| formula | space group | method | result |
|---|---|---|---|
| Ge3As2Te6 | R-3m | r2SCAN+rVV10 | conduction-band effective mass parallel to the ab plane 0.091 m₀; me* along c 0.45 m₀ |
| rhombohedral Rb₄GeBr₆ | R3̄c | r2SCAN+rVV10 | conduction-band effective mass parallel to the ab plane 4.2 m₀; me* along c 4.4 m₀ |
| triclinic RbWF₆ | P1̄ | r2SCAN+U | me* (16° from [11̄0]) 13 m₀; me* (17° from [110]) 14 m₀; electron effective mass at 6° from the normal to the ab plane 50 m₀ |
| orthorhombic Ba₂Sr₂Y₂Cu₆O₁₃ | Fmm2 | DFT-r2SCAN | me* along b 0.65 m₀; a-axis electron effective mass 2.0 m₀; me* along c 50 m₀ |
| hexagonal ordered Ba₀.₅Ca₀.₅S | P6₃/mmc | r2SCAN+rVV10 | conduction-band effective mass parallel to the ab plane 0.67 m₀; me* along c 0.47 m₀ |
| ZnVSiO5 | P-1 | r2SCAN+U | me* along c 1.1 m₀; me* (6° from a*) 9.5 m₀; effective mass of electrons at an angle of 16° to the crystallographic b axis 30 m₀ |
| monoclinic CaFe₂F₁₀ | Pc | r2SCAN+U | electron effective mass me* at 3° from a 15 m₀; me* along b 40 m₀ |
| orthorhombic Ra₂DyCu₂CoO₇ | Pmmm | r2SCAN+U | me* along b 0.28 m₀; a-axis electron effective mass 1.6 m₀; me* along c 6.9 m₀ |
| monoclinic Cs₃Tb₂YTe₆ | C2/m | r2SCAN+rVV10 | me* along b 0.41 m₀; a-axis electron effective mass 0.41 m₀; effective electron mass along c* 0.60 m₀ |
| Y14Ge4O29F5 | P1 | DFT-r2SCAN | a-axis electron effective mass 2.1 m₀ |
| tetragonal NaAg₂SbS₄ | I4̄2m | r2SCAN+rVV10 | conduction-band effective mass parallel to the ab plane 0.28 m₀; me* along c 0.22 m₀ |
| monoclinic SrLaCuRuO₆ | Pc | DFT-r2SCAN | me* along b 0.99 m₀; electron effective mass me* at 2° from a 1.2 m₀; electron effective mass at 2° from the normal to the ab plane 4.6 m₀ |